Q: What does r²SCAN give for tetragonal Cr-Ni compound CrNi4 (001) (I4/m) (6.9 Å thick film)?
A: The magnetic moment is 1.08 μ_B/atom.

Q: What does PBEsol give for Sn_Pt^{0} in monoclinic tin platinum oxide (SnPtO4) (P2/m) (24-atom cell, chemical potentials of the pure elements)?
A: The E_form is -3.55 eV.

Q: What does HSE06 give for Ti_Ta in monoclinic Ta-W-Mo compound TaW4Mo (P2_1/m) (site fraction 1/4)?
A: The substitution energy E_sub is 0.11 eV.

Task: estimate the PBEsol+DMFT result for Pd_Co in cubic Co-Fe-Al compound Co2FeAl (Fm-3m) (site fraction 1/16).
Answer: largest persistent d-electron local moment in the paramagnet 2.562 Bohr magnetons and largest unscreened (instantaneous) d-shell local moment 2.771 Bohr magnetons

Task: estimate the PBEsol+DMFT result for Va_Br^{0} in monoclinic H4MnO2Br2 (C2/m) (periodic cell with 36 atoms) (remark: not the ground state).
Answer: largest persistent d-electron local moment in the paramagnet 4.874 Bohr magnetons and largest unscreened (instantaneous) d-shell local moment 4.887 Bohr magnetons

Task: estimate the PBEsol result for tetragonal La-Rh-Pd-In compound LaRhPdIn2 (100) (P4/nmm) (6.8 Å thick film).
Answer: work function φ 3.74 eV

Task: estimate the PBEsol result for tetragonal Fe-Ag-Al compound Fe2AgAl3 (P4/mmm).
Answer: bulk modulus 150 GPa

Task: estimate the r2SCAN+SOC result for L21 YCu2In (remark: doubtful: it includes the strain energy of another functional's geometry).
Answer: formation energy per atom -0.37 eV/atom

Q: What does r²SCAN give for Va_S^{0} (next to 1 Cd and 3 Zn) in orthorhombic cadmium zinc sulfide (CdZn2S3) (Imm2) (30-atom cell, chemical potentials of the pure elements)?
A: The E_form is 3.68 eV.

Q: What does r2SCAN+rVV10 give for a (001) slab of tetragonal yttrium nickel nitride (Y2NiN2) (I4/mmm) (11.9 Å thick film)?
A: The calculated E_gap is 0.00 eV.

Task: estimate the rVV10 result for Bi_V (site 2 of 2) in monoclinic Mo2V2S3Se5 (Pm) (site fraction 1/4) (remark: doubtful).
Answer: net magnetic moment of the simulation cell (spin only) 0.171 Bohr magnetons

Task: estimate the HSE06 result for tetragonal La-Pd-Cu-Sn compound LaPdCuSn2 (100) (P4/nmm) (4.5 Å thick film).
Answer: near-Fermi-level density of states (DOS, window half-width ≈ 0.2 eV) 0.557 states/eV per atom

Q: What does r²SCAN give for tetragonal Fe-Ni-Zn compound FeNi4Zn3 (P4/mmm)?
A: The near-Fermi-level density of states (DOS, window half-width ≈ 0.4 eV) is 0.480 states/eV per atom, the spin polarization P close to the Fermi level is -32.62 % and the maximum local spin moment is 3.007 Bohr magnetons.

Q: What does r²SCAN give for orthorhombic K2NaLi3Ni2O4 (C222)?
A: The spin polarization P close to the Fermi level is -100 % and the maximum local spin moment is 0.774 Bohr magnetons.

Q: What does RPA@r2SCAN give for GaSiO3 (P-31m)?
A: The formation energy per atom is -2.51 eV/atom.

Task: estimate the rev-vdW-DF2 result for the (101) surface of Ti3Ir2Pt (P4/mmm) (11.1 Å film).
Answer: near-Fermi-level density of states (DOS, window half-width ≈ 0.2 eV) 0.913 states/eV per atom